First-principles data

[transition-state theory on optB88-vdW//r²SCAN+rVV10] amorphous SiO₂ with 4.1 OH/nm², reaction [C6H4N3]* + MoCl5 → Cl* + [C6H4N3]MoCl4 at a full inhibitor layer of benzotriazole (bound by benzotriazole + OH* → C6H4N3* + H2O; 2.1 per nm²), A = 1.45 nm², P = 10 Pa (remark: not checked against measurements; from a constrained structure, not a true saddle; one patch of a glass that a learned potential made; the slab has a lower form; with estimated vibrations): log10 of the net rate per site in s⁻¹, ignoring competing reactions (250 °C) = -9.4, log10 of the net rate per site in s⁻¹, ignoring competing reactions (400 °C) = -7.5, log10 of the net rate per site in s⁻¹, ignoring competing reactions (550 °C) = -6.2
[transition-state theory on rev-vdW-DF2//r²SCAN+rVV10] amorphous Si₃N₄ with 4.3×10¹⁴ cm⁻² NH₂ and 4.3×10¹⁴ cm⁻² NH, reaction N-H* + HfCp(NMe2)3 → N-Hf(C5H5)(NMe2)2* + HNMe2 (HfCp(NMe2)3 = (cyclopentadienyl)tris(dimethylamido)hafnium) at a full inhibitor layer of butyltrihydroxysilane (bound by Si(nBu)(OH)3 + NH2* → SiC4H11O3* + NH3; 3.4 per nm²), less one molecule per cell,, A = 1.16 nm², P = 10 Pa (remark: not checked against measurements; an unconfirmed saddle; its edge-sharing tetrahedra may be unusually reactive; one patch of a glass that a learned potential made; the reference layer relaxed to a lower form; the slab has a lower form; with estimated vibrations): log10 of the net rate per site in s⁻¹, ignoring competing reactions (150 °C) = -22.6, log10 of the net rate per site in s⁻¹, ignoring competing reactions (250 °C) = -19.1, log10 of the net rate per site in s⁻¹, ignoring competing reactions (350 °C) = -16.7
[transition-state theory on rev-vdW-DF2//r²SCAN+rVV10] amorphous Al₂O₃ with 7.2 OH/nm², reaction C3H7O* + H2 → iPrOH + H* at a full inhibitor layer of isopropanol (bound by iPrOH + OH* → C3H7O* + H2O; 3.6 per nm²), A = 1.11 nm², P = 10 Pa (remark: r2SCAN+rVV10 missed its lab check on layers' densities and losses; one patch of a glass that a learned potential made; the slab has a lower form): log10 of the net rate per site in s⁻¹, ignoring competing reactions (150 °C) = -19.8, log10 of the net rate per site in s⁻¹, ignoring competing reactions (250 °C) = -14.5, log10 of the net rate per site in s⁻¹, ignoring competing reactions (350 °C) = -11.0, log10 of the net rate per site in s⁻¹, ignoring competing reactions (450 °C) = -8.7
[transition-state theory on r²SCAN+rVV10] bare (100) face of TiN, reaction InCp → C5H4In* + H* (by C-H scission, with the H going to the surface's N; InCp = (cyclopentadienyl)indium), A = 1.16 nm², P = 10 Pa (remark: this method missed its lab check on sticking probabilities; its electronic state is in doubt; the product can fall back, so it assumes a further step that takes 1 s; with estimated vibrations): log10 of the net rate per site in s⁻¹, ignoring competing reactions (150 °C) = -15.0, log10 of the net rate per site in s⁻¹, ignoring competing reactions (250 °C) = -14.5, log10 of the net rate per site in s⁻¹, ignoring competing reactions (350 °C) = -14.1, log10 of the net rate per site in s⁻¹, ignoring competing reactions (450 °C) = -13.8
[transition-state theory on optB88-vdW//r²SCAN+rVV10] bare (110) face of molybdenum, reaction [C4H10O3P]* + Ru(tmm)(CO)3 → [C4H10O3P]Ru(tmm)(CO)2* + CO (Ru(tmm)(CO)3 = tricarbonyl(trimethylenemethane)ruthenium) at a full inhibitor layer of butylphosphonic acid (bound by BuPO3H2 → PC4H10O3* + ½ H2; 5.9 per nm²), less one molecule per cell,, A = 1.54 nm², P = 10 Pa (remark: not checked against measurements; from a constrained structure, not a true saddle; the final products' energy is unknown; the reference layer relaxed to a lower form; with estimated vibrations): log10 of the net rate per site in s⁻¹, ignoring competing reactions (150 °C) = -56.5, log10 of the net rate per site in s⁻¹, ignoring competing reactions (250 °C) = -46.3, log10 of the net rate per site in s⁻¹, ignoring competing reactions (350 °C) = -39.3
[transition-state theory on rev-vdW-DF2//r²SCAN+rVV10] bare Ru(0001), reaction [C2H3O2]* + Ti(NMe2)4 → NMe2* + [C2H3O2]Ti(NMe2)3* (Ti(NMe2)4 = tetrakis(dimethylamido)titanium) at a full inhibitor layer of acetic acid (bound by AcOH → C2H3O2* + ½ H2; 7.6 per nm²), less one molecule per cell,, 1.57 nm² cell, gas at 10 Pa (remark: not checked against measurements; a chelated product may be lower; a product has no bond to the surface, and might desorb; the product can fall back, so it assumes a further step that takes 1 s; with estimated vibrations): log10 of the net rate per site in s⁻¹, ignoring competing reactions (150 °C) = -30.3, log10 of the net rate per site in s⁻¹, ignoring competing reactions (250 °C) = -25.9, log10 of the net rate per site in s⁻¹, ignoring competing reactions (350 °C) = -24.1
[transition-state theory on optB88-vdW//r²SCAN+rVV10] amorphous HfO₂ with 6.7 OH/nm², reaction [C5H7O2]* + Ru(tmm)(CO)3 → [C5H7O2]Ru(tmm)(CO)2* + CO (Ru(tmm)(CO)3 = tricarbonyl(trimethylenemethane)ruthenium) at a full inhibitor layer of acetylacetone (enol) (bound by Hacac + OH* → C5H7O2* + H2O; 3.3 per nm²), A = 1.19 nm², P = 10 Pa (remark: not checked against measurements; one patch of a glass that a learned potential made; with estimated vibrations): log10 of the net rate per site in s⁻¹, ignoring competing reactions (150 °C) = -18.8, log10 of the net rate per site in s⁻¹, ignoring competing reactions (250 °C) = -15.3, log10 of the net rate per site in s⁻¹, ignoring competing reactions (350 °C) = -12.9
[transition-state theory on r²SCAN+rVV10] bare (110) face of tungsten, reaction HfCl4 → HfCl3* + Cl* at a full inhibitor layer of benzenethiol (bound by PhSH → C6H5* + S* + ½ H2; 2.0 per nm²), less one molecule per cell,, A = 1.48 nm², P = 10 Pa (remark: not checked against measurements; the product can fall back, so it assumes a further step that takes 1 s; with estimated vibrations): log10 of the net rate per site in s⁻¹, ignoring competing reactions (150 °C) = 4.0, log10 of the net rate per site in s⁻¹, ignoring competing reactions (250 °C) = 3.7, log10 of the net rate per site in s⁻¹, ignoring competing reactions (350 °C) = 3.2
[transition-state theory on HSE06-D3(BJ)//r²SCAN+rVV10] amorphous MoO3 with 4.1 OH per nm² (a model of molybdenum's native oxide), reaction Ru(tmm)(CO)3 → Ru(tmm)(CO)2* + CO (Ru(tmm)(CO)3 = tricarbonyl(trimethylenemethane)ruthenium), 1.46 nm² cell, gas at 10 Pa (remark: r2SCAN+rVV10 missed its lab check on sticking probabilities; a lower path may exist; its electronic state is in doubt; may be too low, as electrons probably enter the slab's coarsely sampled conduction band; one patch of a glass that a learned potential made; with estimated vibrations): log10 of the net rate per site in s⁻¹, ignoring competing reactions (150 °C) = -16.4, log10 of the net rate per site in s⁻¹, ignoring competing reactions (250 °C) = -13.3, log10 of the net rate per site in s⁻¹, ignoring competing reactions (350 °C) = -11.2, log10 of the net rate per site in s⁻¹, ignoring competing reactions (450 °C) = -9.6
[transition-state theory on HSE06-D3(BJ)//r²SCAN+rVV10] amorphous Si2N2O with 1.7 NH2, 3.4 OH and 3.4 NH per nm², reaction N-H* + Si3H8 → N-SiH(SiH3)2* + H2, 1.18 nm² cell, gas at 10 Pa (remark: r2SCAN+rVV10 missed its lab check on sticking probabilities; its edge-sharing tetrahedra may be unusually reactive; one patch of a glass that a learned potential made; the slab has a lower form; with estimated vibrations): log10 of the net rate per site in s⁻¹, ignoring competing reactions (150 °C) = -13.0, log10 of the net rate per site in s⁻¹, ignoring competing reactions (250 °C) = -10.8, log10 of the net rate per site in s⁻¹, ignoring competing reactions (350 °C) = -9.3, log10 of the net rate per site in s⁻¹, ignoring competing reactions (450 °C) = -8.2
[transition-state theory on optB88-vdW//r²SCAN+rVV10] amorphous Ta₂O₅ with 4.7 OH/nm², reaction O-H* + Hf(NMe2)4 → O-Hf(NMe2)3* + HNMe2 (Hf(NMe2)4 = tetrakis(dimethylamido)hafnium) at a full inhibitor layer of butylphosphonic acid (bound by BuPO3H2 + OH* → PC4H10O3* + H2O; 4.7 per nm²), less one molecule per cell,, A = 1.27 nm², P = 10 Pa (remark: not checked against measurements; a lower path may exist; from a constrained structure, not a true saddle; one patch of a glass that a learned potential made; the final products' energy is unknown; the reference layer relaxed to a lower form; the slab has a lower form; with estimated vibrations): log10 of the net rate per site in s⁻¹, ignoring competing reactions (150 °C) = -53.3, log10 of the net rate per site in s⁻¹, ignoring competing reactions (250 °C) = -44.0, log10 of the net rate per site in s⁻¹, ignoring competing reactions (350 °C) = -37.6
[transition-state theory on optB88-vdW//r²SCAN+rVV10] bare (0001) face of cobalt, reaction BuPO3H2 → C4H10O3P* + H* (by C-H scission; BuPO3H2 = butylphosphonic acid), A = 1.47 nm², P = 10 Pa (remark: r2SCAN+rVV10 missed its lab check on sticking probabilities; assumes that the H is carried off; with estimated vibrations): log10 of the net rate per site in s⁻¹, ignoring competing reactions (150 °C) = 3.0, log10 of the net rate per site in s⁻¹, ignoring competing reactions (250 °C) = 2.8, log10 of the net rate per site in s⁻¹, ignoring competing reactions (350 °C) = 2.0, log10 of the net rate per site in s⁻¹, ignoring competing reactions (450 °C) = 1.5